Simulation summary

Crystal & Space group & Functional & Remark & E_mix (ref. Sr6ZrO8 and Ba6ZrO8, both Fm-3m) [meV/atom] \\
\hline
Ba5SrZrO8 & Immm & SOGGA & doubtful: it includes the strain energy of another functional's geometry & 9.687 \\
tetragonal Ba2Sr4ZrO8 & I4/mmm & SOGGA & doubtful: it includes the strain energy of another functional's geometry & 29.09 \\